First-principles data

r2SCAN+rVV10 predicts that AlN(10-10), with one F on each top Al and one H on each top N, after adsorbing 1.1 HF per nm² (0.93 nm² cell) has a ⟨q_Bader⟩, added H, CN_F = 1 of 0.75 e and a d_H-F (avg.), added H bound to 1 F of 0.940 Å.

DFT (r2SCAN) predicts that an O atom (bonded to 3 In; 2.94 Å from the defect) at an O vacancy holding two H (charge 0; as two H on metals; the missing O was bonded to 2 In, 1 Ga and 1 Zn; nearest metals In at 2.0 Å, Ga at 2.3 Å, In at 2.5 Å, Zn at 2.5 Å and Zn at 3.4 Å) in low-density a-InGaZnO₄ (ρ = 4.75 g/cm³) (remark: such values missed their lab check; a learned potential made the glass) has a ¹⁷O QCC (C_Q) of 5.52 MHz and a quadrupolar asymmetry parameter ηQ of 0.73.

optB86b-vdW gives a bilayer of WSSe (Se-W-S from the bottom) on MoSSe (Se-Mo-S from the bottom) midway between AbA BcB and AbA CaC stacking (site order bottom to top, uppercase = anion, coherently strained layers) (remark: not checked against measurements) a potential step ΔV (upper minus lower vacuum) of -1353.0 mV.

optB88-vdW//rev-vdW-DF2 predicts that the reaction SiClF* → SiCl* + F* on Si-terminated C54-TiSi2(111) (remark: not checked against measurements) has an energy change of the surface reaction, each species adsorbed on its own of 0.37 eV.

DFT (r2SCAN) predicts that an O atom (neighbours Ga at 1.85 Å (which has 4 O), Ga at 1.90 Å (5 O), Ga at 1.99 Å (4 O); H at 2.21 Å; 2.22 Å from the defect) at interstitial H (charge -1; as H on metal; nearest metals Ga at 1.6 Å, Ga at 1.7 Å, Ga at 2.5 Å, Ga at 2.6 Å and Ga at 3.2 Å) in non-crystalline Ga₂O₃ (remark: such values missed their lab check; a learned potential made the glass; usually not the lowest form at this charge) has a ¹⁷O QCC (C_Q) of 4.70 MHz and a quadrupolar asymmetry parameter ηQ of 0.49.

hybrid DFT (HSE06) predicts that the (012) twin boundary in monoclinic ZrO2 (remark: not checked against measurements; a lower structure may exist; may depend on the cell's size) has a work of separation (W_sep) of 1.72 J m-2.

optB88-vdW//rev-vdW-DF2 predicts that Co(CH₂CHCH₂)(CO)₂ adsorbed on the Al/Co-terminated CoAl(110) surface (remark: the same calculation in rev-vdW-DF2 missed its lab check) has a ΔE_form (ref. Co(s), CH₄(g), H₂O(g), H₂(g)) of 4.32 eV.

ωB97M-V//ωB97X-D3(BJ) predicts that the gas-phase ion-pair formation e⁻ + SbH2(SiMe3) → SbH(SiMe3)⁺ (rearranged) + H⁻ + e⁻ (remark: not checked against measurements) has a thermodynamic energy threshold E_thr at 0 K of 9.53 eV.